{"compound": "N3 Ta2", "space_group": "P-4m2, no. 115", "system": "neutral V_N", "method": "DFT (LDA)", "change of the net moment by a vacancy [μB]": 0.00}
{"compound": "Ca1 Ni1 O3", "space_group": "P6322, no. 182", "system": "neutral V_O", "method": "r2SCAN+U", "change of the net moment by a vacancy [μB]": 0.00}
{"compound": "ScNi2Si2", "space_group": "I4/mmm", "system": "neutral Ni vacancy", "method": "DFT (r2SCAN)", "change of the net moment by a vacancy [μB]": 0.00}
{"compound": "Y2TiSnO7", "space_group": "Imma", "system": "neutral O vacancy", "method": "DFT (r2SCAN)", "change of the net moment by a vacancy [μB]": 0.00}